amorphous Si3N4 with 4.3 NH2 and 4.3 NH per nm², HfCl4 adsorbed on a full inhibitor layer of pivalic acid (bound by tBuCOOH + NH2* → C5H9O2* + NH3; 3.4 per nm²), 1.16 nm² cell, gas at 10 Pa
functional: transition-state theory on rev-vdW-DF2//r2SCAN+rVV10
remark: not checked against measurements; one patch of a glass that a learned potential made; the slab has a lower form; with estimated vibrations
log10 of the equilibrium fractional coverage by the intact molecule at 250 °C, ignoring reactions: -10.3

α-cristobalite SiO2(101) with 4.9 single silanols per nm², aniline adsorbed, 1.63 nm² cell, gas at 10 Pa
functional: transition-state theory on ωB97M-V//r2SCAN+rVV10
remark: not checked against measurements
log10 of the equilibrium fractional coverage by the intact molecule at 250 °C, ignoring reactions: -5.8

clean TiN (100) facet, tetrakis(dimethylamido)zirconium adsorbed on a full inhibitor layer of aniline (bound by aniline → C6H6N* + ½ H2; 4.5 per nm²), less one molecule per cell,, 1.78 nm² supercell, gas pressure 10 Pa
functional: transition-state theory on rev-vdW-DF2//r2SCAN+rVV10
remark: not checked against measurements; with estimated vibrations
log10 of the equilibrium fractional coverage by the intact molecule at 250 °C, ignoring reactions: -9.6

amorphous HfO2 with 6.7 OH per nm², WCl5 adsorbed, 1.19 nm² cell, gas at 10 Pa
functional: transition-state theory on optB88-vdW//r2SCAN+rVV10
remark: not checked against measurements; includes a rearrangement of the surface; one patch of a glass that a learned potential made
log10 of the equilibrium fractional coverage by the intact molecule at 250 °C, ignoring reactions: 0.0

clean W(110), Mo(CO)6 adsorbed on a full inhibitor layer of butylphosphonic acid (bound by BuPO3H2 → PC4H10O3* + ½ H2; 5.4 per nm²), less one molecule per cell,, 1.48 nm² supercell, gas pressure 10 Pa
functional: transition-state theory on r2SCAN+rVV10
remark: not checked against measurements; the reference layer relaxed to a lower form; with estimated vibrations
log10 of the equilibrium fractional coverage by the intact molecule at 250 °C, ignoring reactions: -8.2

clean Cu(100), tetrakis(ethylmethylamido)hafnium adsorbed, 1.01 nm² supercell, gas pressure 10 Pa
functional: transition-state theory on rev-vdW-DF2//r2SCAN+rVV10
remark: this method missed its lab check on desorption; crowded by its periodic images
log10 of the equilibrium fractional coverage by the intact molecule at 250 °C, ignoring reactions: -4.2

bare Ru(0001), tricarbonyl(trimethylenemethane)ruthenium adsorbed on a full inhibitor layer of ethanol (bound by EtOH → C2H5O* + ½ H2; 5.7 per nm²), less one molecule per cell,, 1.57 nm² cell, gas at 10 Pa
functional: transition-state theory on rev-vdW-DF2//r2SCAN+rVV10
remark: not checked against measurements; it binds more strongly between the inhibitors; with estimated vibrations
log10 of the equilibrium fractional coverage by the intact molecule at 250 °C, ignoring reactions: -11.3